{"compound": "α-cristobalite SiO2(101) with 4.9 single silanols per nm²", "system": "band of the Si-O stretch of O bonded to Hf and Si (mixed with the Hf-O stretch of O bonded to Hf and Si; one mode per cell) at the reacting site after the step O-HfCl3* + H2 → O-HfHCl2* + HCl (earlier: HfCl4 binds at O-H and loses Cl as HCl), 1.6 nm² cell", "method": "rev-vdW-DF2", "remark": "such values missed their lab check in r2SCAN+rVV10; the product may have lower forms", "harmonic normal-mode frequency [cm-1]": 997}
{"compound": "Si₀.₅Ge₀.₅(100) with each dimer bearing OH at its Si end and H at its Ge end, on alternating sides from dimer to dimer along the row", "system": "band of the bend of GeH bonded to Ge and two Si (2 modes per cell) at the reacting site after the step O-H* + Hf(NMe2)4 → O-Hf(NMe2)3* + HNMe2, cell area 1.2 nm²", "method": "r²SCAN+rVV10", "remark": "one random arrangement of the alloy; the product may have lower forms", "intensity-weighted centroid of the harmonic frequencies [cm-1]": 568, "ω_harm (D in place of H) [cm-1]": 406}
{"compound": "(0001) face of beta-Si₃N₄ carrying 6.0 NH₂ sites and 6.0 NH sites per nm²", "system": "band of the antisymmetric Si-C stretch of CH3 bonded to Si (mixed with the rock of CH3 bonded to Si; the lower in wavenumber of 2 such; one mode per cell) at the reacting site after the step N-H* + SiMe3(NMe2) → N-SiMe2(NMe2)* + CH4, cell area 1.5 nm²", "method": "rev-vdW-DF2", "remark": "such values missed their lab check in r2SCAN+rVV10; the product may have lower forms", "harmonic normal-mode frequency [cm-1]": 660}
{"compound": "wurtzite gallium mononitride", "system": "Sc_Ga-B_Ga associate, charge +1, Cs symmetry, local vibrational mode: the 7th highest of 8, in a phonon gap", "method": "r2SCAN", "remark": "its lab check passed, but had no case like this", "mode frequency (harmonic) [cm-1]": 426, "harmonic local-mode frequency with boron-10 substituted for the defect's boron-11 atom [cm-1]": 430, "harmonic vibrational frequency with one ¹⁴N atom 1.49 Å from the defect's B replaced by ¹⁵N [cm-1]": 421}
{"compound": "MgO", "space_group": "Fm-3m", "system": "Ga on Mg's site next to N on O's site, charge 0, C4v symmetry, local vibrational mode: the only one, mainly a stretch of Ga-N", "method": "r2SCAN", "remark": "its lab check passed, but had no case like this; may lie within the host's longitudinal optical band", "mode frequency (harmonic) [cm-1]": 719}
{"compound": "cubic scandium(III) oxide", "system": "Hᵢ-Al_Sc associate, charge +1, C1 symmetry, local vibrational mode: the 2nd highest of 3, a bend or wag of H across its bond to O", "method": "r2SCAN", "mode frequency (harmonic) [cm-1]": 1068, "harmonic vibrational frequency of the deuterated defect (H → D) [cm-1]": 783}
{"compound": "pristine Cu(111) slab", "system": "band of the bend of CH bonded to two C and Cu (the 8th highest in wavenumber of 8 such; one mode per cell) at the reacting site after the step RuCp2 → Ru(C5H5)* + C5H5*, cell area 0.9 nm²", "method": "PBEsol", "remark": "such values missed their lab check in r2SCAN+rVV10; the product may have lower forms", "harmonic normal-mode frequency [cm-1]": 663}
{"compound": "hydroxylated α-Al2O3(0001), with 15.3 bridging OH per nm²", "system": "band of the bend of OH bonded to two Al (mixed with the Al-O stretch of OH bonded to two Al; the 3rd highest in wavenumber of 4 such; 2 modes per cell) at the reacting site after the step O-H* + Hf(MeCp)2Me(OMe) → O-Hf(MeCp)2(OMe)* + CH4, 1.4 nm² cell", "method": "r²SCAN+rVV10", "remark": "such values missed their lab check in r2SCAN+rVV10; the product may have lower forms; less sure, as it couples to atoms that were held", "intensity-weighted centroid of the harmonic frequencies [cm-1]": 681}
{"compound": "4H-carborundum", "system": "vanadium atom occupying a Si lattice site neighboring a Mg atom occupying a Si lattice site, 4H polytype, charge +1, Cs symmetry, local vibrational mode: the 4th highest of 4, mostly of atoms other than the defect's Mg, in a phonon gap", "method": "r2SCAN", "remark": "its lab check passed, but had no case like this", "mode frequency (harmonic) [cm-1]": 647, "harmonic wavenumber ν̃ of the ²⁶Mg-labelled defect (²⁶Mg replacing ²⁴Mg) [cm-1]": 647}
{"compound": "pristine Ir(111) slab", "system": "band of the scissor of CH2 bonded to C and Ir (mixed with the antisymmetric deformation of CH3 bonded to C; one mode per cell) at the reacting site before the step Et* + H* → C2H6 (earlier: C2H6 dissociates at a bond to H), cell area 1.0 nm²", "method": "PBEsol", "remark": "such values missed their lab check in r2SCAN+rVV10", "harmonic normal-mode frequency [cm-1]": 1363}
{"compound": "carbon (C)", "space_group": "No. 227", "system": "Nᵢ, charge 0, C2v symmetry, local vibrational mode: the highest of 2, mainly a stretch of C-N", "method": "PBEsol at r²SCAN's lattice", "mode frequency (harmonic) [cm-1]": 1846}
{"compound": "hydroxylated monoclinic HfO₂(1̄11) slab carrying 2.3 bridging and 2.3 terminal OH groups per square nanometer", "system": "band of the skeletal bend at C bonded to Mo and O (mixed with the skeletal bend at Mo bonded to five C and O; the 3rd highest in wavenumber of 4 such; one mode per cell) at the reacting site after the step Mo(CO)6 → Mo(CO)5* + CO, cell area 1.3 nm²", "method": "PBEsol", "remark": "such values missed their lab check in r2SCAN+rVV10; the product may have lower forms", "harmonic normal-mode frequency [cm-1]": 390}
{"compound": "hexagonal lanthanum(III) oxide", "system": "Oᵢ-Ge_La associate, charge -1, C1 but nearly Cs symmetry, local vibrational mode: the 3rd highest of 5, mostly of atoms other than the defect's O", "method": "HSE06 at r²SCAN's lattice", "remark": "its lab check passed, but had no case like this; the structure may be metastable in r2SCAN; the structure changed as it relaxed", "mode frequency (harmonic) [cm-1]": 661}
{"compound": "otherwise H-covered Si(001)-2×1", "system": "band of the Si-Cl stretch of Cl bonded to Si (one mode per cell) at the reacting site before the step Cl* + H* → HCl(g) (with one atom from each of two neighbouring top atoms that aren't dimerised (SiH-Cl and GeH-H); each site atom also has an outer H), 2.4 nm² cell", "method": "PBEsol", "harmonic normal-mode frequency [cm-1]": 521}
{"compound": "amorphous InGaZnO₄ surface with 6.9 OH groups per nm²", "system": "band of the rock of CH3 bonded to C (mixed with the rock of CH2 bonded to C and N; the higher in wavenumber of 2 such; one mode per cell) at the reacting site before the step O-SiH2(NEt2)* + H2O → O-SiH2(OH)* + HNEt2 (earlier: SiH2(NEt2)2 binds at O-H and loses NEt2 as HNEt2), cell area 1.2 nm²", "method": "PBEsol", "remark": "such values missed their lab check in r2SCAN+rVV10; one small patch, and a learned potential made the glass", "harmonic normal-mode frequency [cm-1]": 1085}
{"compound": "rutile germanium oxide", "system": "Hᵢ-N_O associate, charge +1, Cs symmetry, local vibrational mode: the 2nd highest of 3, a bend or wag of H across its bond to O", "method": "r2SCAN", "mode frequency (harmonic) [cm-1]": 1279, "harmonic vibrational frequency of the deuterated defect (H → D) [cm-1]": 929, "harmonic vibrational frequency with ¹⁸O substituted for ¹⁶O at an O site 0.99 Å from the defect H atom [cm-1]": 1277}
{"compound": "(001) face of germanium (2×1 structure, rest of the surface covered with Cl)", "system": "band of the Ge-Si stretch of SiH3 bonded to Ge (one mode per cell) at the reacting site after the step SiH4(g) → SiH3* + H* (at the two atoms of one dimer (bare Ge and bare Ge)), cell area 2.6 nm²", "method": "r²SCAN+rVV10", "remark": "the product may have lower forms", "harmonic normal-mode frequency [cm-1]": 341, "ω_harm (D in place of H) [cm-1]": 330}
{"compound": "zinc-blende GaAs", "space_group": "F-43m", "system": "B on Ga's site next to Zn on Ga's site, charge -1, Cs symmetry, local vibrational mode: the 3rd highest of 3", "method": "HSE06 at r²SCAN's lattice", "harmonic vibrational frequency (64-site supercell, single k-point) [cm-1]": 495}
{"compound": "ZB indium monophosphide", "system": "Hᵢ-N_P associate, charge +1, C3v symmetry, local vibrational mode: the 2nd highest of 4, a bend or wag of H across its bond to N, 2-fold degenerate", "method": "r2SCAN", "mode frequency (harmonic) [cm-1]": 803, "harmonic vibrational frequency (64-site supercell, single k-point) [cm-1]": 808, "harmonic vibrational frequency of the deuterated defect (H → D) [cm-1]": 599, "harmonic vibrational frequency with the defect's ¹⁴N replaced by ¹⁵N [cm-1]": 801}
{"compound": "pristine Ru(0001) slab", "system": "band of the symmetric Ru-C stretch of CH2 bonded to C and three Ru (mixed with the skeletal bend at Ru bonded to C and 9 Ru; one mode per cell) at the reacting site after the step ZnEt2 → ZnEt* + Et*, cell area 1.0 nm²", "method": "rev-vdW-DF2", "remark": "such values missed their lab check in r2SCAN+rVV10; the product may have lower forms", "harmonic normal-mode frequency [cm-1]": 354}
{"compound": "zinc-blende GaSb", "space_group": "F-43m", "system": "Si on Sb's site next to a vacancy of Sb, charge 0, C1 symmetry, local vibrational mode: the highest of 3", "method": "r2SCAN", "mode frequency (harmonic) [cm-1]": 373, "harmonic vibrational frequency (64-site supercell, single k-point) [cm-1]": 378, "harmonic vibrational frequency with silicon-30 substituted for the defect's silicon-28 atom [cm-1]": 363}
{"compound": "bare Mo(110)", "system": "band of the bend of CH bonded to two C and two Mo (mixed with the C-C stretch of CH bonded to two C and Mo; the highest in wavenumber of 7 such; one mode per cell) at the reacting site before the step C5H5* → C5H4* + H* (earlier: Cp is adsorbed alone), 1.1 nm² cell", "method": "r²SCAN+rVV10", "remark": "such values missed their lab check in r2SCAN+rVV10", "harmonic normal-mode frequency [cm-1]": 1357, "ω_harm (D in place of H) [cm-1]": 1232}
{"compound": "wurtzite AlN", "space_group": "P63mc", "system": "B on Al's site next to Mg on Al's site, charge 0, Cs symmetry, local vibrational mode: the 3rd highest of 3, mostly of atoms other than the defect's B, in a phonon gap", "method": "PBEsol at r²SCAN's lattice", "remark": "its lab check passed, but had no case like this", "mode frequency (harmonic) [cm-1]": 596}
{"compound": "cubic boron monoarsenide", "system": "Hᵢ-Si_As associate, charge 0, Cs symmetry, local vibrational mode: the 2nd highest of 9", "method": "r2SCAN", "mode frequency (harmonic) [cm-1]": 1047, "harmonic vibrational frequency (64-site supercell, single k-point) [cm-1]": 1068, "harmonic vibrational frequency of the deuterated defect (H → D) [cm-1]": 854, "harmonic vibrational frequency with silicon-30 substituted for the defect's silicon-28 atom [cm-1]": 1045, "harmonic frequency with ¹⁰B replacing one ¹¹B atom 1.22 Å from the defect's H [cm-1]": 1059}
{"compound": "rhombohedral LaAlO3", "space_group": "R-3c", "system": "interstitial H, charge -1, Ci symmetry, local vibrational mode: the 3rd highest of 3", "method": "RPBE at r²SCAN's lattice", "harmonic vibrational frequency (80-site supercell, single k-point) [cm-1]": 1071}
{"compound": "pristine Rh(111) slab", "system": "band of the symmetric Rh-N stretch of NH2 bonded to two Rh (2 modes per cell) at the reacting site after the step N2H4 → NH2* + NH2* (N2H4 dissociates at its N-N bond), cell area 1.0 nm²", "method": "r²SCAN+rVV10", "remark": "such values missed their lab check in r2SCAN+rVV10; the product may have lower forms", "intensity-weighted centroid of the harmonic frequencies [cm-1]": 513, "ω_harm (D in place of H) [cm-1]": 484}
{"compound": "cubic yttrium(III) oxide", "system": "Oᵢ-Hᵢ associate, charge -1, C1 symmetry, local vibrational mode: the 3rd highest of 5, a bend or wag of H across its bond to O", "method": "RPBE at r²SCAN's lattice", "mode frequency (harmonic) [cm-1]": 786}
{"compound": "CuAu-I ordered InGaAs2", "space_group": "P-4m2", "system": "Sn on In's site next to interstitial H, In and Ga in alternate (001) planes (the real alloy is mostly random), charge 0, Cs symmetry, local vibrational mode: the 2nd highest of 3, a bend or wag of H across its bond to Sn", "method": "r2SCAN", "mode frequency (harmonic) [cm-1]": 748, "harmonic vibrational frequency (64-site supercell, single k-point) [cm-1]": 756, "harmonic vibrational frequency of the deuterated defect (H → D) [cm-1]": 532}